Simulation summary

| Compound | Symmetry | Functional | Energy of mixing from LiNbO3 and KNbO3 in the R3c structure [meV/atom] |
|---|---|---|---|
| KLi3Nb4O12 | R3 | PBEsol | 46.26 |